First-principles data

Ga4InNAs4 (space group No. 160)
functional: r²SCAN
minimum optical phonon frequency ω_min at the Γ point (imaginary modes negative): 41.87 cm⁻¹

BFCl2 (space group No. 63), at 6 GPa
functional: HSE06+D3
minimum optical phonon frequency ω_min at the Γ point (imaginary modes negative): 68.79 cm⁻¹

Hg5S2Te3 (space group Imm2)
functional: Stillinger-Weber (force field)
minimum optical phonon frequency ω_min at the Γ point (imaginary modes negative): 34.34 cm⁻¹

ZnAg2Cl4 (space group No. 121)
functional: GGA-PBEsol
minimum optical phonon frequency ω_min at the Γ point (imaginary modes negative): 28.98 cm⁻¹
average high-frequency dielectric constant: 3.415
isotropically averaged refractive index n(λ → ∞): 1.848
ne − no: -0.018

BaLaZn2Si2 (space group P-3m1), +2% biaxial strain in the (0001) plane
functional: HSE06
minimum optical phonon frequency ω_min at the Γ point (imaginary modes negative): 71.36 cm⁻¹

MnCuP4 (space group P2/m)
functional: HSE06
minimum optical phonon frequency ω_min at the Γ point (imaginary modes negative): 172.4 cm⁻¹

rock-salt titanium(IV) carbide, +1% uniaxial strain along [110]
functional: LDA
minimum optical phonon frequency ω_min at the Γ point (imaginary modes negative): 536.2 cm⁻¹

AlAsSiSe (space group No. 156), +1% uniaxial strain along [11-20]
functional: optB88-vdW
minimum optical phonon frequency ω_min at the Γ point (imaginary modes negative): 67.20 cm⁻¹

LiNa2SbSe4 (space group No. 82)
functional: r²SCAN
minimum optical phonon frequency ω_min at the Γ point (imaginary modes negative): 42.07 cm⁻¹
average high-frequency dielectric constant: 4.945
isotropically averaged refractive index n(λ → ∞): 2.224

Zn2BeS3 (space group No. 44), at 6 GPa
functional: GGA-PBEsol
minimum optical phonon frequency ω_min at the Γ point (imaginary modes negative): 88.45 cm⁻¹
average high-frequency dielectric constant: 5.916
isotropically averaged refractive index n(λ → ∞): 2.432

NbLu2KO6 (space group No. 146)
functional: GGA-PBEsol
minimum optical phonon frequency ω_min at the Γ point (imaginary modes negative): 97.02 cm⁻¹
average high-frequency dielectric constant: 4.272
isotropically averaged refractive index n(λ → ∞): 2.067
ne − no: -0.058

AgPtW (space group No. 129)
functional: optB88-vdW
minimum optical phonon frequency ω_min at the Γ point (imaginary modes negative): 32.77 cm⁻¹